Simulation summary

At the HISS level, Ag2Ti2ScIn (space group I4mm) shows a DOS within ~0.4 eV of E_F of 0.448 states/eV per atom, a spin polarization near E_F of -0.94 % and a largest on-site spin moment of 1.700 μ_B.